First-principles data

1. Gd₂WO₆ (P2₁2₁2₁, #19): r2SCAN meta-GGA magnetic moment per atom 0.00 Bohr magnetons per atom
2. technetium(IV) bromide (Pbca, #61): HSE06 hybrid DFT computed smallest direct gap 2.24 eV
3. RbTl₂TaF₈ (P2/m, #10): r2SCAN meta-GGA effective mass of electrons at an angle of 12° to the normal of the (100) plane 0.69 mₑ, electron effective mass me* at 12° from c 1.8 mₑ, me* along b 2.4 mₑ
4. C₁₄H₁₄N₄O₄Zn (Cc, #9): r²SCAN+rVV10 shortest N–H distance 1.03 angstrom, shortest C–H distance 1.08 angstrom, shortest C–O distance 1.23 angstrom, shortest C–N distance 1.34 angstrom, shortest Zn–O distance 1.96 angstrom
5. La₃NiRh₂In₂Sn (Amm2, #38): r2SCAN meta-GGA C44 24.5 GPa, C55 39.8 GPa, C66 41.0 GPa
6. CoIr₂ (Cm, #8): r2SCAN meta-GGA (remark: metallic, and in good metals electrons carry most of the heat) ratio of bulk modulus to shear modulus 1.96, longitudinal elastic wave velocity (vl) 5.31 km s⁻¹, transverse speed of sound 2.93 km s⁻¹, vm 3.26 km s⁻¹, Debye temperature 409 K, theoretical minimum κL 1.1 W/m·K
7. Ag₈Te₂S (C2/m, #12): r2SCAN meta-GGA average net Bader charge per Ag atom 0.18 e, average net Bader charge per Te atom -0.32 e, average net Bader charge per S atom -0.76 e
8. Sr₂Ag₃Sn (Pmc2₁, #26), Mössbauer signal from 119Sn nuclei: r2SCAN meta-GGA Sn isomer shift δ (vs. CaSnO₃ or SnO₂) 1.89 mm/s, nuclear quadrupole splitting of Sn -0.49 mm/s, Vzz(Sn) 5.40 ×10²¹ V/m², asymmetry parameter η of the Sn EFG tensor 0.75
9. Zr3Co2Si4 (C2/m): r2SCAN meta-GGA logarithmic volume derivative of the magnetic moment 1.95, bulk modulus B 163 GPa
10. MgAg3 (I4/mmm): r2SCAN meta-GGA absorption cross section per particle volume (C_abs/V) for a small sphere immersed in water, 400 to 700 nm 31 μm²/μm³, absorption cross section per particle volume (C_abs/V) for a small sphere immersed in water, 700 to 1350 nm 0.56 μm²/μm³
11. CsK₅Ru₂O₉ (Pnma, #62): r2SCAN meta-GGA per-atom electron population of the occupied Cs(5p) states 5.9, centre of gravity of the occupied Cs 5p states with respect to the top of the valence band -8.92 eV, per-atom electron population of the occupied K(3p) states 5.9, centre of gravity of the occupied K 3p states with respect to the top of the valence band -13.25 eV, per-atom electron population of the occupied Ru(4d) states 5.4, centre of gravity of the occupied Ru 4d states with respect to the top of the valence band -5.66 eV
12. Ba₂YO₃F (P4/nmm, #129): r2SCAN meta-GGA electron effective mass m* 0.76 mₑ
13. V₆CrSi (Pm3̄, #200): r2SCAN meta-GGA plasma frequency ωp 2.19 eV, root mean square (RMS) electron velocity on the Fermi surface 2.17 ×10⁵ m/s, ρ0λ product 24.6 ×10⁻¹⁶ Ω m², transport spin polarization Pt 50 %
14. V₁₂FeSi₃ (Pmmm, #47): r2SCAN meta-GGA DOS at EF 0.91 per eV per atom
15. K₃NaRe₂O₉ (P6₃/mmc, #194): r2SCAN meta-GGA mean atomic volume 14.9 Å3/atom
16. Sc₂FeCo₂ (Immm, #71): r2SCAN meta-GGA magnetic moment per atom 0.00 Bohr magnetons per atom
17. Sr₂AlO₄ (I4/mmm, #139): r2SCAN meta-GGA compression modulus 126 GPa
18. BaCaAuN (Cmcm): r2SCAN meta-GGA valence-band separation Ev1 − Ev2 0.27 eV
19. Ca₇CoN₆ (Pbcn, #60): r2SCAN meta-GGA computed E_gap 0.67 eV
20. Ca₂Co₂Ir₃B₄ (Fmmm, #69): r2SCAN meta-GGA shortest Co–B distance 1.99 angstrom, shortest Ir–B distance 2.17 angstrom, shortest Ca–B distance 2.83 angstrom
21. ScMgPd2 (Fm-3m): r2SCAN meta-GGA absorption cross section per particle volume (C_abs/V) for a small sphere immersed in water, 400 to 700 nm 30 μm²/μm³, absorption cross section per particle volume (C_abs/V) for a small sphere immersed in water, 700 to 1350 nm 6.0 μm²/μm³
22. PtRhTe3 (R-3m): HSE06 hybrid DFT computed E_gap 0.00 eV
23. C₆H₈O₄Zn (P2/c, #13): r²SCAN+rVV10 C44 4.4 GPa, C55 11.1 GPa, C66 19.7 GPa, C15 -6.6 GPa, C25 -2.1 GPa, C35 -3.9 GPa
24. Ir₂InGa₂ (I4/mmm, #139): r2SCAN meta-GGA per-atom electron population of the occupied Ga(4s) states 1.0, occupied Ga 4s band center relative to the Fermi level -7.25 eV, per-atom electron population of the occupied Ga(4p) states 2.1, occupied Ga 4p band center relative to the Fermi level -4.31 eV